DFT results

formula; symmetry; case; theory; average displacement of first-nearest-neighbor atoms away from the defect site [Å]; largest displacement magnitude among host-lattice atoms [Å]
AuGaAl intermetallic; I4̄m2; neutral Al-on-Ga antisite, under +4.5% of biaxial strain in the (001) plane, 24-atom cell; PBEsol; -0.012; 0.034
HfSi₃O₈; P2; neutral O-site vacancy (site 2 of 4), 24-atom cell; PBE; -0.152; 0.569